Simulation summary

According to r2SCAN+rVV10, one Xe atom on free-standing monolayer h-BN with a triangular nine-atom hole (six B and three N) whose 9 rim atoms each carry one H (remark: r2SCAN+rVV10 missed its lab check on the few such cases measured) has an energy relative to the free gas (at the transition state for passing through) of 0.37 eV, an adsorption energy (in its physisorption well, negative if bound) of -0.198 eV and a barrier to pass through the sheet from its physisorption well of 0.56 eV.

At the r2SCAN+rVV10 level, one Ar atom on free-standing graphene with a divacancy whose 4 rim atoms are replaced by N (remark: r2SCAN+rVV10 missed its lab check on the few such cases measured) shows an energy relative to the free gas (at the transition state for passing through) of 6.51 eV, an adsorption energy (in its physisorption well, negative if bound) of -0.131 eV and a barrier to pass through the sheet from its physisorption well of 6.64 eV.

According to r2SCAN+rVV10, a single HF molecule on freestanding graphene with a pore formed by removing one six-carbon ring and substituting O for the 6 edge atoms (remark: r2SCAN+rVV10 missed its lab check on the few such cases measured; only a gas that has settled in a well meets a barrier) has an energy relative to the free gas (at the transition state for passing through) of -0.167 eV.

According to rev-vdW-DF2 on r2SCAN+rVV10 geometries, one H2O molecule on free-standing monolayer 1H-WS2 with two S vacancies, one in each face and as close as they can be (remark: r2SCAN+rVV10 missed its lab check on the few such cases measured; one such state, which may not be the lowest) has an energy relative to the free gas (dissociated and chemisorbed) of -1.18 eV.

At the r2SCAN+rVV10 level, a single helium atom on an unsupported h-BN monolayer missing one boron atom (remark: r2SCAN+rVV10 missed its lab check on the few such cases measured) shows an energy relative to the free gas (at the transition state for passing through) of 1.82 eV, an adsorption energy (in its physisorption well, negative if bound) of -0.014 eV and a barrier to pass through the sheet from its physisorption well of 1.83 eV.

According to rev-vdW-DF2 on r2SCAN+rVV10 geometries, one CO molecule on free-standing monolayer h-BN with a ten-atom hole (two fused rings) whose 8 rim atoms each carry one H (the relaxed defect's two sides differ, and one is called the upper) (remark: r2SCAN+rVV10 missed its lab check on the few such cases measured; partly strain, at r2SCAN+rVV10's lattice constant) has an energy relative to the free gas (at the transition state for passing through) of 0.138 eV and a barrier to pass through the sheet from its physisorption well on the upper side of 0.27 eV.

According to RPBE-D3(0) on r2SCAN+rVV10 geometries, a single HCl molecule interacting with a perfect freestanding hexagonal SiO2 bilayer (remark: r2SCAN+rVV10 missed its lab check on the few such cases measured; partly strain, at r2SCAN+rVV10's lattice constant) has an energy relative to the free gas (at the transition state for passing through) of 1.70 eV, a barrier to pass through the sheet from its physisorption well of 1.91 eV and a barrier from its well within the opening to the highest point of its way through of 1.52 eV.

According to r2SCAN+rVV10, a single He atom on a pristine freestanding 1H-MoS2 monolayer (remark: r2SCAN+rVV10 missed its lab check on the few such cases measured) has an energy relative to the free gas (at the transition state for passing through) of 5.33 eV, an adsorption energy (in its physisorption well, negative if bound) of -0.010 eV and a barrier to pass through the sheet from its physisorption well of 5.35 eV.

At the HSE06-D3(BJ) on r2SCAN+rVV10 geometries level, one Ne atom on free-standing monolayer h-BN with a four-atom hole (one N and its three neighbours) whose 6 rim atoms are replaced by O (remark: r2SCAN+rVV10 missed its lab check on the few such cases measured; partly strain, at r2SCAN+rVV10's lattice constant) shows an energy relative to the free gas (at the transition state for passing through) of 0.283 eV and a barrier to pass through the sheet from its physisorption well of 0.314 eV.

According to RPBE-D3(0) on r2SCAN+rVV10 geometries, one He atom on free-standing pristine monolayer 1T-PtSe2 (remark: r2SCAN+rVV10 missed its lab check on the few such cases measured; bonds of the sheet break open; partly strain, at r2SCAN+rVV10's lattice constant) has an energy relative to the free gas (at the transition state for passing through) of 4.13 eV and a barrier to pass through the sheet from its physisorption well of 4.15 eV.

At the HSE06-D3(BJ) on r2SCAN+rVV10 geometries level, a single Ne atom on a pristine freestanding 1H-WSe2 monolayer (remark: r2SCAN+rVV10 missed its lab check on the few such cases measured; partly strain, at r2SCAN+rVV10's lattice constant) shows an energy relative to the free gas (at the transition state for passing through) of 7.95 eV, a barrier to pass through the sheet from its physisorption well of 7.98 eV and a barrier from its well within the opening to the highest point of its way through of 0.167 eV.

According to r2SCAN+rVV10, one He atom on defective freestanding ML 1H-WS2 (single S vacancy in the top plane) (remark: r2SCAN+rVV10 missed its lab check on the few such cases measured) has an energy relative to the free gas (at the transition state for passing through) of 5.76 eV, an adsorption energy (in its physisorption well on the upper side, negative if bound) of -0.022 eV and a barrier to pass through the sheet from its physisorption well on the upper side of 5.78 eV.

At the r2SCAN+rVV10 level, one HF molecule on free-standing monolayer 1H-WSe2 with two Se vacancies, one in each face and as close as they can be (remark: r2SCAN+rVV10 missed its lab check on the few such cases measured; one such state, which may not be the lowest) shows an energy relative to the free gas (dissociated and chemisorbed) of -0.82 eV.

According to HSE06-D3(BJ) on r2SCAN+rVV10 geometries, one N2 molecule on free-standing monolayer 1H-MoS2 with one Mo vacancy (remark: r2SCAN+rVV10 missed its lab check on the few such cases measured; one such state, which may not be the lowest) has an energy relative to the free gas (chemisorbed) of 2.50 eV.

According to HSE06-D3(BJ) on r2SCAN+rVV10 geometries, one He atom on free-standing graphene with a 21.8° tilt boundary of pentagons and heptagons (remark: r2SCAN+rVV10 missed its lab check on the few such cases measured; partly strain, at r2SCAN+rVV10's lattice constant) has an energy relative to the free gas (at the transition state for passing through) of 5.48 eV and a barrier to pass through the sheet from its physisorption well of 5.50 eV.

At the RPBE-D3(0) on r2SCAN+rVV10 geometries level, a lone Kr atom on a substrate-free pristine SiO2 bilayer with a hexagonal lattice (remark: r2SCAN+rVV10 missed its lab check on the few such cases measured; partly strain, at r2SCAN+rVV10's lattice constant) shows an energy relative to the free gas (at the transition state for passing through) of 2.22 eV, a barrier to pass through the sheet from its physisorption well of 2.35 eV and a barrier from its well within the opening to the highest point of its way through of 1.70 eV.

According to r2SCAN+rVV10, a single Ar atom on a pristine freestanding 1H-WS2 monolayer (remark: r2SCAN+rVV10 missed its lab check on the few such cases measured) has an energy relative to the free gas (at the transition state for passing through) of 14.49 eV, an adsorption energy (in its physisorption well, negative if bound) of -0.093 eV and a barrier to pass through the sheet from its physisorption well of 14.58 eV.

According to RPBE-D3(0) on rev-vdW-DF2 geometries, one H2 molecule on free-standing pristine monolayer 1H-TaS2 (remark: r2SCAN+rVV10 missed its lab check on the few such cases measured; one such state, which may not be the lowest) has an energy relative to the free gas (dissociated and chemisorbed) of -0.87 eV.

According to rev-vdW-DF2 on r2SCAN+rVV10 geometries, one Ne atom on free-standing graphene with a six-atom hole (one ring) (remark: r2SCAN+rVV10 missed its lab check on the few such cases measured; partly strain, at r2SCAN+rVV10's lattice constant) has an energy relative to the free gas (at the transition state for passing through) of 0.158 eV and a barrier to pass through the sheet from its physisorption well of 0.196 eV.

According to rev-vdW-DF2 on r2SCAN+rVV10 geometries, one Xe atom on free-standing graphene with a ten-atom hole (two fused rings) whose 8 rim atoms each carry one H (remark: r2SCAN+rVV10 missed its lab check on the few such cases measured; partly strain, at r2SCAN+rVV10's lattice constant) has an energy relative to the free gas (at the transition state for passing through) of 0.59 eV and a barrier to pass through the sheet from its physisorption well of 0.75 eV.

According to rev-vdW-DF2 on r2SCAN+rVV10 geometries, one Ar atom on free-standing monolayer h-BN with a four-atom hole (one N and its three neighbours) whose 6 rim atoms each carry one H (remark: r2SCAN+rVV10 missed its lab check on the few such cases measured; partly strain, at r2SCAN+rVV10's lattice constant) has an energy relative to the free gas (at the transition state for passing through) of 1.67 eV and a barrier to pass through the sheet from its physisorption well of 1.78 eV.

At the r2SCAN+rVV10 level, a single Ne atom on a pristine freestanding 1H-MoS2 monolayer (remark: r2SCAN+rVV10 missed its lab check on the few such cases measured) shows an energy relative to the free gas (at the transition state for passing through) of 8.08 eV, an adsorption energy (in its physisorption well, negative if bound) of -0.054 eV, an energy relative to the free gas (in its well within the opening) of 8.04 eV, a barrier to pass through the sheet from its physisorption well of 8.14 eV and a barrier from its well within the opening to the highest point of its way through of 0.047 eV.